Calculated properties

- Pt-Pd compound PtPd4 (R-3m, no. 166), +2% uniaxial strain along [0001]: PW91 DOS near EF (about ±0.2 eV) 1.968 states/eV per atom
- KB2C6 (Amm2): PBE DOS near EF (about ±0.2 eV) 0.229 states/eV per atom